DFT results

hybrid DFT (HSE06) gives a (100)-oriented film of MoB (ca. 8 Å thick, outermost molybdenum exchanged for tantalum) a density of states within about 0.2 eV of the Fermi energy of 0.448 states/eV per atom.